DFT results

At the HSE06 on r²SCAN geometries level, an O atom (bonded to 3 Ga; 3.74 Å from the defect) at an O vacancy holding two H (charge +2; as one H on metal and a hydroxyl; the missing O was bonded to 2 Ga and 1 Zn; nearest metals Ga at 1.9 Å, Ga at 2.2 Å, Zn at 2.6 Å, Ga at 3.0 Å and Ga at 3.6 Å) in amorphous phase of In-Ga-Zn-O with 1:4:1 cation stoichiometry (remark: such values missed their lab check; a learned potential made the glass) shows a ¹⁷O quadrupole coupling C_Q (eQV_zz/h) of 5.54 MHz.
According to HSE06 on r²SCAN geometries, an O atom (bonded to 1 In and 2 Ga; 3.41 Å from the defect) at an O vacancy holding two H (charge 0; as two H on metals; the missing O was bonded to 1 In and 2 Ga; nearest metals Ga at 1.8 Å, In at 2.2 Å, Ga at 2.4 Å, Ga at 3.4 Å and Ga at 3.8 Å) in amorphous phase of In-Ga-Zn-O with 2:3:1 cation stoichiometry (remark: such values missed their lab check; a learned potential made the glass) has a ¹⁷O quadrupole coupling C_Q (eQV_zz/h) of 6.20 MHz.